When trigonal Cu1 Mg1 O6 Zn4 [P3m1] (8 GPa) is calculated with PBE+D3(BJ) (remark: doubtful: the run may have ended in a false, metastable or unconverged electronic or spin state), the net magnetic moment μ is 0.0 μ_B/atom. When rhombohedral Fe1 Ni2 Pd1 [R3m] is calculated with WC, the net magnetic moment μ is 1.1 μ_B/atom. When orthorhombic Co2 Cs2 O7 P2 [Imm2] is calculated with PBE+U, the net magnetic moment μ is 0.0 μ_B/atom. We ran DFT (PBE) on SrFeOS [Pmmm] and found that its net magnetic moment μ is 0.8 μ_B/atom. When Mn2BiI [P3m1] is calculated with RPBE, the net magnetic moment μ is 0.0 μ_B/atom. We ran revTPSS on rhombohedral Co1 Pd1 [R-3m] (+0.75% [0001] uniaxial strain) and found that its net magnetic moment μ is 1.1 μ_B/atom. In experiments on unstrained Co1 Pd1 (phase not stated), the saturation moment per atom is 1.16 μB. We ran PBE+U on tetragonal Ag2 Ba1 O7 V2 [I4/mmm] and found that its net magnetic moment μ is 0.0 μ_B/atom. When cubic Fe1 Ru2 V1 [Fm-3m] is calculated with WC, the net magnetic moment μ is 1.0 μ_B/atom.